Simulation summary

| crystal | space group | case | theory | remark | result |
|---|---|---|---|---|---|
| LuSe<sub>5</sub> | Cmcm, No. 63 | -3% (010) biaxial strain | r²SCAN+D3(BJ) | - | volume 25 Å³/atom |
| NaCuIn<sub>2</sub>Se<sub>4</sub> | Ama2, No. 40 | - | HSE06 hybrid DFT | doubtful: it includes the strain energy of another functional's geometry | energy relative to the I-42m order 47.10 meV/atom |